Computed values

crystal	space group	method	electron mass (in the ab plane) [m_e]	electron mass (along c) [m_e]
trigonal lithium thallium technetium chloride LiTlTcCl6	P-31c	r2SCAN+rVV10	7.9	8.8